LDA predicts that RbVN₂ (Fd-3m, #227) has a ΔEf of -1.00 eV per atom.
SOGGA gives NiAgCu₂ (P2/m, #10) a ΔEf of 0.14 eV per atom.
PET-OMAD-S (machine-learned potential) gives Mg₄In₄Ga (Cm, #8) a ΔEf of -0.08 eV per atom.
r2SCAN predicts that InAl₃STe₅ (Cm, #8) (remark: doubtful: it includes the strain energy of another functional's geometry) has a ΔEf of -0.57 eV per atom.
SCAN+rVV10 predicts that Sc₃Sb₂Te (C2/c, #15) (remark: doubtful: it includes the strain energy of another functional's geometry) has a ΔEf of -1.14 eV per atom.
r2SCAN gives LiSnNO (Pmmn, #59) a ΔEf of -1.11 eV per atom.
vdW-DF-cx predicts that PdIn₂F₅ (P4/mmm, #123) (remark: doubtful: it includes the strain energy of another functional's geometry) has a ΔEf of -1.57 eV per atom.
SevenNet-l3i5 (machine-learned potential) predicts that Au2SnSb (P4/mmm) has a ΔEf of -0.10 eV per atom.
SevenNet-l3i5 (machine-learned potential) predicts that LaAg₇O₁₂ (Im-3, #204) has a ΔEf of -0.37 eV per atom.
r2SCAN predicts that Hg₂MgSeTe₂ (P3m1, #156) has a ΔEf of -0.55 eV per atom.
HSE06 gives NiAgIn₄ (P4/mmm, #123) (remark: doubtful: it includes the strain energy of another functional's geometry) a ΔEf of -0.12 eV per atom.
MACE-MPA-0 (machine-learned potential) gives Pb4Bi2O (I4/mmm) a ΔEf of -0.26 eV per atom.
r2SCAN predicts that PbCd₂SnSe₄ (Pmmm, #47) has a ΔEf of -0.56 eV per atom.
PET-MAD-S 1.6 (machine-learned potential) predicts that CsCuF₆ (R-3, #148) has a ΔEf of -1.66 eV per atom.
SevenNet-0 (machine-learned potential) gives Ga₅N₃As₂ (C2, #5) a ΔEf of -0.12 eV per atom.
SevenNet-l3i5 (machine-learned potential) gives Mg₃Cu₂O₅ (Immm, #71) a ΔEf of -1.59 eV per atom.
HSE06 gives Fe₆IrAl (R-3m, #166) a ΔEf of -0.22 eV per atom.
LDA predicts that CrCu₃ (I4/mmm, #139) has a ΔEf of 0.29 eV per atom.
SOGGA11 gives FeCoIn (P3m1, #156) (remark: doubtful: it includes the strain energy of another functional's geometry) a ΔEf of 0.20 eV per atom.
MACE-MPA-0 (machine-learned potential) predicts that Ni₄Pd₃In₃ (P2/m, #10) has a ΔEf of -0.10 eV per atom.
PBEsol gives AgCuAl₂Te₄ (I-4, #82) a ΔEf of -0.29 eV per atom.
r2SCAN predicts that Sn2BiSbTe5 (P1) (P1 order with 67% unlike pairs) has a ΔEf of -0.19 eV per atom.
r²SCAN-L gives LaNi₃PtGa₆ (Amm2, #38) (remark: doubtful: it includes the strain energy of another functional's geometry) a ΔEf of -0.54 eV per atom.
SevenNet-0 (machine-learned potential) predicts that GaTaO₄ (Immm, #71) has a ΔEf of -2.41 eV per atom.
SevenNet-l3i5 (machine-learned potential) predicts that TiW₇ (P4/mmm, #123) has a ΔEf of -0.03 eV per atom.
vdW-DF2 predicts that TiTaS₂Te₂ (P3m1, #156) has a ΔEf of -0.87 eV per atom.
PBEsol+D3(BJ) predicts that SrAsF (Cmcm) (remark: doubtful: it includes the strain energy of another functional's geometry) has a ΔEf of -2.37 eV per atom.
PBEsol predicts that KYNb₂O₆ (I-42m, #121) has a ΔEf of -2.76 eV per atom.
r2SCAN predicts that Pb₂SnNb₃O₉ (Cmmm, #65) has a ΔEf of -2.17 eV per atom.
r2SCAN gives LiCdInTe2Se (P1) (P1 order with 56% unlike pairs) a ΔEf of -0.78 eV per atom.
GAM gives MnIr₄CuCd₂ (P4/mmm, #123) (remark: doubtful) a ΔEf of 0.23 eV per atom.
HSE06 gives Rb2NaBi (P63/mmc) a ΔEf of -0.43 eV per atom.